Simulation summary

1. CaY<sub>2</sub>As<sub>2</sub> (P4/mbm), (101) face, 10.5 Å film: PBEsol surface energy 1.35 J/m2
2. K<sub>2</sub>Pd<sub>3</sub>Se<sub>4</sub> (Fddd), V<sub>K</sub><sup>0</sup>, 36-atom cell, from the pure elements: r2SCAN formation energy 2.85 eV
3. TiBi<sub>4</sub> (C2/c): r2SCAN+SOC density of states within about 0.2 eV of the Fermi level 0.572 states/eV per atom
4. Sr<sub>2</sub>Au<sub>4</sub>Zn<sub>3</sub>Ga (P-4m2), V<sub>Zn</sub><sup>0</sup> (4-fold site), 30-atom cell, from the pure elements: PET-OMAD-S (machine-learned potential) formation energy 0.74 eV
5. O'3-NaNiO<sub>2</sub>: LDA net magnetic moment 0.25 μB/atom
6. Hf<sub>2</sub>MoPtSi<sub>2</sub> (Pmn2<sub>1</sub>), vanadium-on-Hf substitution (9-fold site), 1 in 8: r2SCAN density of states within about 0.4 eV of the Fermi level 0.495 states/eV per atom
7. Ti4VC2N3 (R3m), Sn substituting for Ti (site 1 of 4), 1 in 16: r2SCAN lattice constant a 3.012 Å, lattice constant c 36.96 Å, mean distance from the doped site to its 6 nearest neighbours 2.191 Å, change in volume per atom 1.711 %
8. FeRuAg<sub>2</sub>O<sub>8</sub> (I-4): r2SCAN volume 12.2 Å³/atom
9. Ta3Nb3Pd2 (R32): r2SCAN density of states within about 0.4 eV of the Fermi level 1.004 states/eV per atom
10. La<sub>4</sub>RhPd (P4/mcc), (101) face, 4.7 Å film: PBEsol work function 2.75 eV
11. Co<sub>2</sub>ZnAl<sub>3</sub> (P4/mmm): PET-OMat-S (machine-learned potential) volume 12.9 Å³/atom
12. BeHg3Te4 (I-42m), (100) surface, 9.4 Å film: HSE06 calculated band gap 1.39 eV
13. CuZnCdInS<sub>4</sub> (I-4): PET-OMat-S (machine-learned potential) transverse speed of sound in a polycrystal 2.363 km/s, elastic Debye temperature 279.9 K
14. Ta<sub>4</sub>Rh<sub>5</sub>In (P4/mmm), (101) face, 8.5 Å film: PBEsol surface energy 2.73 J/m2
15. cotunnite HfO2 (Pnma): HSE06 calculated widest gap near the Fermi level 4.978 eV, calculated gap between filled and empty levels 4.978 eV; vs measured: HfO2 (phase not stated): band gap = 6.0 eV (gate oxide)
16. HfTaC<sub>2</sub> (R-3m), V<sub>Ta</sub><sup>0</sup>, 28-atom cell, from the pure elements: rSCAN (remark: doubtful: it includes the strain energy of another functional's geometry) formation energy 6.23 eV
17. PdGeS<sub>2</sub>Se (C2/m): r2SCAN+rVV10 volume 22.4 Å³/atom
18. Hf<sub>5</sub>NbPd<sub>4</sub>Al<sub>6</sub> (Amm2): r2SCAN volume 18.0 Å³/atom
19. SnGeS<sub>2</sub>Se<sub>2</sub> (P3m1), Ge<sub>i</sub><sup>0</sup>, 24-atom cell, from the pure elements: PBEsol+D3(BJ) (remark: doubtful: it includes the strain energy of another functional's geometry) formation energy -0.66 eV
20. PdAu4Ag3 (I4/mmm), (100) surface, 6.1 Å film: r2SCAN surface energy 1.14 J/m2
21. TiHg (P4/mmm), (101) face, 14.4 Å film: HSE06 calculated band gap 0.00 eV
22. TaNbSnTe<sub>6</sub> (Cm): optB86b-vdW (remark: doubtful: it includes the strain energy of another functional's geometry) energy of mixing from Ta2SnTe6 and Nb2SnTe6 in the C2/m structure -0.434 meV/atom
23. Zr<sub>2</sub>AgAl<sub>2</sub> (P4/mbm): PBEsol density of states within about 0.4 eV of the Fermi level 0.506 states/eV per atom
24. Sr<sub>2</sub>OTe (Cmcm), (110) face, 12.2 Å film: r2SCAN electron affinity 2.31 eV
25. In2Ga3Sb5 (I-4m2): PBEsol lowest optical phonon at the zone centre (negative if imaginary) 32.86 cm⁻¹
26. AuPSe<sub>4</sub> (P-1), Bi<sub>Se</sub> (site 3 of 4), 1 in 24: rVV10 substitution energy 0.47 eV
27. CaNbBi2O8 (Cmmm), (010) surface, 7.1 Å film: PBEsol work function 6.18 eV
28. Sc2Pd2Pb (P4/mbm): PBEsol formation energy -0.79 eV/atom
29. Rb<sub>3</sub>KGa<sub>4</sub>H<sub>4</sub> (Pm): r2SCAN energy of mixing from KGaH and RbGaH in the R-3m structure 1.440 meV/atom
30. MnBiNbO5 (P1), Cd substituting for Bi, 1 in 4: WC net spin moment of the cell 1 μB, largest spin moment on one atom 4.507 μB
31. Au<sub>7</sub>ZnIn<sub>2</sub>Sb<sub>2</sub> (Fmmm), Ni<sub>Au</sub> (6-fold site), 1 in 14: vdW-DF2 (remark: doubtful: it includes the strain energy of another functional's geometry) substitution energy 0.21 eV
32. Sr<sub>2</sub>CaO<sub>3</sub> (P-3m1), (10-10) face, 9.2 Å film: r2SCAN electron affinity 1.82 eV